{"formula": "NdNiSi", "sg": "I4_1md, No. 109", "xc": "r²SCAN", "density [g/cm³]": 6.58, "states at Fermi level [per eV per atom]": 0.76}
{"formula": "CsPd3Pb5", "sg": "P6/mmm, No. 191", "xc": "r²SCAN+rVV10", "density [g/cm³]": 9.80, "energy above competing phases [meV/atom]": 57, "cohesive energy [eV/atom]": 3.54, "states at Fermi level [per eV per atom]": 0.74}
{"formula": "UAl2Si2", "sg": "Cmmm", "xc": "r²SCAN", "density [g/cm³]": 6.55, "energy above competing phases [meV/atom]": 178, "cohesive energy [eV/atom]": 4.48, "states at Fermi level [per eV per atom]": 0.58}
{"formula": "AlTaO4", "sg": "I4_1md, No. 109", "xc": "r²SCAN", "density [g/cm³]": 7.30, "energy above competing phases [meV/atom]": 42, "cohesive energy [eV/atom]": 6.99, "observed": "AlTaO4 (alumotantite, Pbcn): density = 7.47 g/cm³"}